Simulation summary

When the reaction SiH2SiH2* → 2 SiH2* on Si-terminated ZrSi2(021) (axes c < a < b) is calculated with RPBE//rev-vdW-DF2 (remark: a much lower path may exist), the Ea from the adsorbed reactant is 1.46 eV.
We ran HSE06 on a pair made of a Si substitutional on Al and a Ti substitutional on Al in wurtzite aluminum nitride (charge +1, spin 1/2, about C1 symmetry, nucleus: Al with 4 N at 1.88 to 1.89 Å, 3.13 Å from the atom with the most spin) (remark: the isotropic part lacks core polarization) and found that its isotropic component of the aluminum-27 hyperfine interaction is 8.72 MHz and its b(²⁷Al) = (A∥ − A_iso)/2 is 1.11 MHz.
When Cr migration by the interstitial mechanism in TiSi2 (Cmcm) (axes a < c < b) is calculated with PBEsol on r2SCAN geometries (remark: not checked against measurements), the in-plane migration barrier, (010) plane is 3.33 eV, the upper bound on the migration barrier for three-dimensional diffusion is 3.72 eV and the solution energy at the highest saddle point, relative to bulk Cr is 5.32 eV.
We ran HSE06 on r2SCAN geometries on an O atom (bonded to 2 Ga and 1 Zn; 3.62 Å from the defect) at an O vacancy (charge 0; the missing O was bonded to 2 Ga and 1 Zn; nearest metals Ga at 1.5 Å, Ga at 1.6 Å, Zn at 2.4 Å, Zn at 3.1 Å and Ga at 3.2 Å) in a-Ga-Zn-O (cation ratio Ga:Zn = 2:1) (remark: such values missed their lab check; a learned potential made the glass) and found that its ¹⁷O quadrupolar coupling constant C_Q is 5.94 MHz.